| formula | case | theory | remark | result |
|---|---|---|---|---|
| bare a-Al2O3 | F atom (bonded to H, and to Al of the surface; donating an H bond to O) of intact adsorbed HF, θ = 0.90 nm⁻² | r2SCAN+rVV10 | one small patch, and a learned potential made the glass; at best metastable, as a reacted form is lower | F–H bond length 1.01 Å; d(F–Al_surf) 2.06 Å; length of the hydrogen bond donated to oxygen, measured between H and the acceptor 1.53 Å; height relative to the topmost heavy atom of the surface before adsorption -0.5 Å |
| pristine molybdenum (110) substrate | F atom (bonded to H, and to Mo of the surface) of intact adsorbed HF, θ = 0.89 nm⁻² | r2SCAN+rVV10 | at best metastable, as a reacted form is lower | F–H bond length 0.96 Å; d(F–Mo_surf) 2.40 Å; height relative to the topmost heavy atom of the surface before adsorption 2.4 Å |
| β-Si3N4(0001) with 6.0 NH2 and 6.0 NH per nm² | F atom (in a molecule with no bond to the surface; bonded to H; accepting an H bond from N, donating an H bond to N) of intact adsorbed HF, coverage 0.67 per nm² | r2SCAN+rVV10 | - | F–H bond length 1.02 Å; r(H···A) as hydrogen-bond acceptor from N–H 2.14 Å; length of the hydrogen bond donated to nitrogen, measured between H and the acceptor 1.47 Å; height relative to the topmost heavy atom of the surface before adsorption 1.5 Å |